First-principles data

- bare θ-TaN(0001), ending in Ta, surface Ta atom (bonded to H and 3 N, and to C and Si of the adsorbate; 0.1 Å above the adsorbate-free surface's top heavy atom) beside reacted SiMe2(NMe2)2 (split into C4H12NSi (on Ta) and C2H6N (on Ta)), coverage 1.12 per nm²: PBEsol ΔSCF on r2SCAN+rVV10 geometries (remark: its lab check passed, but had no case like this; the surface is metastable, as it has a lower form; other products may be lower) ΔBE(Ta 4f7/2) vs. the substrate peak -0.64 eV